DFT results

monoclinic Fe2GaN (space group No. 4) (+2% biaxial strain in the (010) plane) was studied in PBEsol, where its volume per atom equals 11 Å^3/atom.
trigonal WMoAl10 (space group No. 149) (at 4 GPa) was studied in EAM (force field), where its volume per atom equals 16 Å^3/atom.